Calculated properties

europium cobalt arsenide EuCo2As2 (#139) / r2SCAN meta-GGA (remark: the magnetic order is undecided) / absolute spin polarisation at the Fermi level: 27 % / lowest energy among non-FM spin configurations, referenced to FM: 3 meV per magnetic atom